Computed values

alpha-quartz SiO₂, complex formed by an As-on-Si substitution and a Si vacancy, charge 0, spin 1/2, about C1 symmetry, nucleus: Si with 4 O at 1.60 to 1.69 Å, 2.44 Å from the atom with the most spin
functional: PBEsol on HSE06 geometries
remark: the isotropic part lacks core polarization
²⁹Si Fermi contact term: 10.9 MHz
b(²⁹Si) (A∥ = a + 2b): 0.86 MHz

4H-SiC, interstitial Mo atom, 4H polytype, neutral, averaged over directions
functional: PBEsol (partly with r2SCAN force constants) + T-matrix and Boltzmann transport
remark: the same calculation in r2SCAN missed its lab check; rough, as it's largely extrapolated to long waves; from a small supercell, whose images affect the defect strongly; the force constants are rough
phononic thermal conductivity at room temperature with 1 × 10²¹ defects per cubic centimetre: 49.1 W m-1 K-1

gas-phase dissociative ionization e⁻ + AlCl2(NMe3) → AlCl2⁺ + NMe3 + 2 e⁻
functional: B2GP-PLYP-D3(BJ)//ωB97X-D3(BJ)
remark: not checked against measurements
thermodynamic energy threshold E_thr at 0 K: 9.25 eV

hydrolysis of the Si-H bond of SiH(GeH₃)F-H (SiGe cluster model) in water, 3 further explicit waters, in pure water, associative path
functional: ωB97M-V/SMD//B3LYP-D4
remark: this method missed its lab check
ΔGRC relative to isolated reactants (T = 25 °C): 18.4 kJ/mol
Gibbs free energy of the first transition state (Si-O bond formation and 2 H transfers) relative to the separated reactants at 25 °C: 66.5 kJ/mol
Gibbs energy of the addition intermediate at 25 °C measured from the isolated reactants: 65.2 kJ/mol
G_rel of the second TS (Si–H bond rupture with H transfer, 25 °C, zero at the isolated reactants): 76.1 kJ/mol
Gibbs free energy change from the separated reactants to the product complex at 25 °C: -63.5 kJ/mol

CH₂CC* dissociation to CHCC* + H* at the (111) surface of copper
functional: harmonic transition-state theory on r2SCAN+rVV10//rev-vdW-DF2
remark: the same calculation in rev-vdW-DF2 missed its lab check on barriers
log10 k_fwd (s⁻¹) at 200 °C: -0.7
log10 k_fwd (s⁻¹) at 300 °C: 1.7
log10 k_fwd (s⁻¹) at 400 °C: 3.4
common logarithm of the rate constant of the back reaction in s⁻¹ per site, at 300 °C and unit coverages: 6.5

2H-WSe2 (P63/mmc), Sc on W's site
functional: r2SCAN+rVV10
scandium Bader net charge at a total defect charge of -2: 1.58 e
scandium Bader net charge at a total defect charge of -3: 1.57 e

Mg-doped orthorhombic Pbcn HfO₂ with 3.12% of cation sites doped and charge-compensating O vacancies on 1.56% of O sites, clamped to the polar phase's (001) plane at -3% biaxial strain, in its own lowest orientation, one quasi-random Hf31MgO63 cell
functional: PBEsol
remark: not checked against measurements
shortest axis of the pseudocubic unit cell: 4.865 Å
intermediate pseudocubic lattice parameter: 5.064 Å
largest pseudocubic lattice parameter: 5.793 Å

pre-reaction complex of the gas-phase ligand exchange Al(CH₃)₂Cl + Zn(C₂H₅)₂ → Al(C₂H₅)(CH₃)Cl + Zn(C₂H₅)(CH₃), singlet
functional: r2SCAN-D4//ωB97X-D3(BJ)
remark: not checked against measurements
enthalpy relative to the separated reactants at 298 K: -66.7 kJ/mol

bixbyite In₂O₃, complex formed by an Al-on-In substitution and a C-on-O substitution, charge +4, C1 symmetry, local vibrational mode: the highest of 7 found about its light atoms, mainly a stretch of O-C
functional: RPBE at r2SCAN's lattice
remark: its lab check passed, but had no case like this; further local modes may be missing
harmonic frequency: 1379 cm^-1

interstitial H near the interface of pseudomorphic Si on Si0.75Ge0.25(001), 8.2 Å into the Si0.75Ge0.25 from interface 1, bonded to 2 Si at charge +1, bonded to 1 Si at charge -1
functional: TASK
remark: one site in one model; the same calculation in HSE06 missed its lab check
effective Hubbard correlation energy U of the defect at charge 0: -0.35 eV

symmetric cleavage of gas-phase CF₂BrCF₂Br to give CF₂Br + CF₂Br, parent molecule: 1,2-dibromotetrafluoroethane
functional: B2GP-PLYP-D3(BJ)//ωB97X-D3(BJ)
remark: not checked against measurements
energy required to break the bond at T = 0 K: 3.63 eV

baddeleyite-type HfO₂, interstitial Mo atom, charge +2, spin 1, about Ci symmetry, nucleus: O with 1 Mo at 2.08 Å and 3 Hf at 2.10 to 2.22 Å, 2.08 Å from the atom with the most spin, mean of 2 alike
functional: PBEsol on HSE06 geometries
remark: the ground state is unsure
Fermi contact hyperfine coupling a_iso of ¹⁷O: -0.17 MHz
uniaxial hyperfine constant b of the oxygen-17 nucleus (A∥ = a + 2b): -3.62 MHz
¹⁷O quadrupole coupling constant: -1.77 MHz
net unpaired spin inside the atomic Voronoi polyhedron: 0.070 electrons

free pair of neutral mercury and lead atoms, lowest electronic state found, relative to the separate atoms
functional: scalar-relativistic r2SCAN
remark: not checked against measurements; lacks spin-orbit coupling, which matters here
potential energy of interaction with the atoms 1.2 Å apart: 176.7 eV
potential energy of interaction with the atoms 1.3 Å apart: 116.3 eV
potential energy of interaction with the atoms 1.4 Å apart: 76.10 eV
potential energy of interaction with the atoms 1.5 Å apart: 49.62 eV
potential energy of interaction with the atoms 1.6 Å apart: 32.29 eV
potential energy of interaction with the atoms 1.8 Å apart: 13.41 eV

alpha-Al2O3 (R-3c), Ce on Al's site
functional: DD-RSH-CAM
remark: the carriers may be the host's own; a charge may not be stable; not checked against measurements
most positive thermodynamically stable charge state: 2 e

gas-phase EI fragmentation pathway Pt(O₂CH)₂ + e⁻ → [Pt(O₂CH)]⁺ + O₂CH + 2e⁻
functional: PBE0-D3(BJ)//ωB97X-D3(BJ)
remark: not checked against measurements
thermodynamic energy threshold E_thr at 0 K: 13.11 eV

CH₃NC(CH₂)NCH/Ru(101̄1) adsorption system
functional: rev-vdW-DF2
d(C_ads–Ru_surf), shortest: 2.05 Å
d(N_ads–Ru_surf), shortest: 2.04 Å
maximum C–N bond distance in the adsorbate: 1.48 Å
d_C–C of the adsorbed species: 1.43 Å

OH on bare TiO₂ anatase (101), coverage 0.86 per nm², intact
functional: HSE06-D3//r2SCAN+rVV10
remark: not checked against measurements
adsorbate binding energy Eb (more negative = stronger binding): -0.70 eV

wurtzite AlN (P63mc), Mg on Al's site, charge -1, no free-carrier scattering, 1e20 defects/cm³, averaged over directions
functional: PBEsol (partly with r2SCAN force constants) + T-matrix and Boltzmann transport
remark: the same calculation in r2SCAN missed its lab check on dopants that give free carriers; the defect's scattering is probably a little low
phonon thermal conductivity kph at room temperature for a Casimir length of 20 nm: 32.7 W m-1 K-1
phonon thermal conductivity kph at room temperature for a Casimir length of 100 nm: 81.9 W m-1 K-1
phonon thermal conductivity kph at room temperature for a Casimir length of 1000 nm: 165 W m-1 K-1

surface dissociation step NHNH(ad) → 2 NH(ad) on HfN(100), Hf/N termination
functional: optB88-vdW//rev-vdW-DF2
remark: the same calculation in rev-vdW-DF2 missed its lab check; the program warned about an electronic state
activation energy from the adsorbed reactant: 1.02 eV
transition-state energy relative to the gas-phase reactant: -2.20 eV

InGaZnO₄ in the amorphous state, Ga atom (neighbours O at 1.82, 1.83, 1.98, 1.98 and 2.15 Å; nearest metal In at 3.03 Å; 2.52 Å from the defect) at interstitial H (charge +1; as a hydroxyl; nearest metals Ga at 2.5 Å, In at 2.7 Å, In at 2.8 Å, Ga at 3.1 Å and In at 3.1 Å)
functional: r2SCAN ΔSCF
remark: not checked against measurements; a learned potential made the glass; without the cell's charged background, about 0.2 eV higher per unit of positive charge
gallium 2p core-level binding energy minus its mean value in the film without defects: 0.23 eV

free pair of neutral chromium and mercury atoms, lowest electronic state found, spin-unrestricted
functional: scalar-relativistic r2SCAN
N↑ − N↓ at 0.3 Å separation: 0.00
N↑ − N↓ at 0.35 Å separation: 0.00
N↑ − N↓ at 0.4 Å separation: 0.00
N↑ − N↓ at 0.45 Å separation: 0.00
N↑ − N↓ at 0.5 Å separation: 0.00
N↑ − N↓ at 0.6 Å separation: 2

HCO on Al/Ni-terminated NiAl(110)
functional: rev-vdW-DF2
d(C_ads–Ni_surf), shortest: 1.85 Å
d(C_ads–Al_surf), shortest: 2.50 Å
d(O_ads–Al_surf), shortest: 1.91 Å
length of the C–H bond in the adsorbed state: 1.11 Å
length of the C–O bond in the adsorbed state: 1.29 Å

surface-bound PtF₆ on PtSi (011) in the b < a < c axis setting, Si-terminated
functional: rev-vdW-DF2
remark: this method missed its lab check; some starts fell apart, so it may be short-lived
adsorption energy ΔE_ads (exothermic negative): -6.41 eV
reaction energy of formation from solid platinum, gaseous HF and gaseous H₂: 2.16 eV

a free-standing (101) film of 4 cation layers cut from polar orthorhombic (Pca21) Hf0.5Zr0.5O2, polar axis c, Hf and Zr in alternate planes, 1×2 cell, with 1 × (O²⁻ added on the positive face and O²⁻ taken off on the negative face) per 74 Å² cell
functional: HSE06 on r2SCAN+rVV10 geometries
remark: not checked against measurements; it may have no barrier to the lower form; only metastable; the k-mesh can miss a band edge
Eea relative to the bulk conduction-band edge (positively polarised face): 1.80 eV
electron affinity (EA) based on the bulk conduction band edge, on the face with negative polarisation charge: 1.61 eV